orthorhombic Ba4In6O13 in Iba2 was studied in DFT-r2SCAN, where its density equals 6.61 g/cm³, its energy above competing phases equals 32 meV/atom and its cohesive energy equals 4.78 eV/atom.

Li on Zn's site in CuZn2GaTe4 in I-42m was studied in a hydrogen-like model (on r2SCAN's band mass) (remark: a hydrogen-like estimate), where its defect's deepest level, from the nearer band edge equals 0.04 eV and its dopant acceptor level above the valence-band top equals 0.04 eV.

Within DFT-r2SCAN, the (112) surface of Pd2Si in I4/mmm is found to have a work function of 4.84 eV. When Pd2Si (P-62m) is measured, the work function is 5.1 eV (approximate mid-value of reported values).

Within DFT-r2SCAN, a (101) slab of orthorhombic Fe2Pt3 in Fdd2 is found to have a surface energy of 1.85 J/m².

tetragonal RbInTe2 in I4/mcm was studied in DFT-r2SCAN, where its energy of the cheapest swap of two unlike atoms equals 3.04 eV.

cubic W31Pd in Fm-3m was studied in DFT-r2SCAN, where its density equals 18.97 g/cm³, its cohesive energy equals 7.80 eV/atom and its states at Fermi level equals 0.419 per eV per atom.

Within DFT-r2SCAN, orthorhombic NdNiAl4 in Cmcm is found to have a volume of 17.8 Å³ per atom.

A (100) slab of B1 ZrN was studied in DFT-r2SCAN (remark: on (100), O next to Zr, H to N and Zr), where its barrier to splitting adsorbed H2O in r2SCAN equals 0.21 eV and its transition-state energy for splitting H2O in r2SCAN equals -0.45 eV.

Within DFT-r2SCAN, triclinic NiHf15O32 in P1 is found to have a density of 10.08 g/cm³, an energy above competing phases of 50 meV/atom and a cohesive energy of 7.55 eV/atom.

Within r2SCAN+rVV10, orthorhombic BaSr2O3 in Immm is found to have a magnetic moment of 0.00 μB per atom.

α-AgVO3 in C2/c (spin-unpolarized) was studied in DFT-r2SCAN, where its formation energy equals -1.85 eV per atom.

cubic Li2PdGe in F-43m was studied in r2SCAN+rVV10, where its shear modulus equals 39 GPa and its Young's modulus equals 103 GPa.

monoclinic Pd16ZnSi15 in Cm was studied in DFT-r2SCAN, where its bulk modulus equals 161 GPa.

Ga2SnI8 in C2/m was studied in DFT-HSE06, where its calculated band gap equals 2.53 eV.

Within DFT-r2SCAN, arsenopyrite-type FeAsSe is found to have a formation energy of -0.24 eV per atom.

triclinic Sr7Pa4ZrF44 in P1 was studied in DFT-HSE06, where its calculated least direct gap equals 3.77 eV.